First-principles data

MACE-MPA-0 (machine-learned potential) predicts that the (010) facet of double perovskite Sr₂LuNbO₆ (8.7 Å film) has a surface energy of 1.1 J m⁻².